Calculated properties

Crystal; Symmetry; Functional; Remark; Result
TlCuTiSe3; P21/m; hybrid DFT (HSE06); -; "theoretical least direct gap 1.05 eV; density 6.56 g/cm³; energy above competing phases 17 meV/atom"
elpasolite Rb2KFeF6; -; r2SCAN+U; -; "density 3.61 g/cm³; energy above competing phases -16 meV/atom"
YHfN; P-6m2; r2SCAN, from the optical spectrum; -; plasma energy of the free electrons 2.57 eV
La3GdO(100) surface; Pm-3m; DFT (r2SCAN); -; surface energy 0.82 J/m2
Mn5Sn7; I4mm; DFT (r2SCAN); the magnetic order is undecided; "largest atomic moment 3.65 μB; magnetisation 0.50 T; size of the spin polarisation at Fermi level 17 %; lead of parallel spins over the best other order -59 meV per magnetic atom"
SrCuAs; P63/mmc; r2SCAN's bands fitted to HSE06's (with spin-orbit coupling); -; band gap of the bands used, in HSE06 with spin-orbit coupling 0.64 eV
ilmenite-type MgSnO3; R-3; DFT (r2SCAN); -; lattice thermal conductivity in its best direction at 300 K by the Boltzmann equation in r2SCAN 14.00 W/(m K)
BaSr3Ti4O12(211) surface; I4mm; DFT (r2SCAN); may be polar; surface energy 2.23 J/m2
LiIrAl2; Fm-3m; DFT (r2SCAN); -; magnetic moment 0.00 μB/atom
Sc2MgRh5B2; P4/mbm; Meep, on r2SCAN; -; "wire-grid extinction ratio at 193 nm 17.3 dB; wire-grid transmittance at 193 nm 29 %"
ZnBe2Se3(110) surface; Cmc21; r2SCAN+rVV10; -; surface energy 0.59 J/m2
Zn2CoV2O8; Cmce; r2SCAN+U; the magnetic order is undecided; "largest atomic moment 2.59 μB; magnetisation 0.24 T; lead of parallel spins over the best other order 0.0 meV per magnetic atom"